formula & symmetry & functional & formation energy [eV per atom] \\
\hline
HfPt3 & No. 194 & DFT (PBE) & -1.04 \\
NO2V2 & No. 12 & DFT (r2SCAN) & -1.99 \\
Cl2LiTl & No. 140 & r2SCANh & -1.60 \\
Br5Pb2Rb & No. 140 & DFT (PBE) & -1.15 \\
CSY2 & No. 166 & DFT (r2SCAN) & -1.54 \\
HgSrTe2 & No. 166 & r2SCAN+rVV10 & -0.90 \\
Ba2BeH6 & No. 5 & DFT (r2SCAN) & -0.51 \\
AlO4W & No. 47 & DFT (r2SCAN) & -2.46 \\
BeCr3O6 & No. 4 & r2SCAN+U & -2.43 \\
Cu2O3Sr & No. 141 & r2SCAN+rVV10 & -1.56 \\
MnO3V & No. 63 & DFT (r2SCAN) & -2.30 \\
B4Zr & No. 127 & DFT (r2SCAN) & -0.41 \\